Computed values

- NaCaAs (F-43m): r2SCAN50 calculated bandgap 4.39 eV
- Ti4Ru3Cu (Pmmm): HSE12s+SOC calculated bandgap 0.00 eV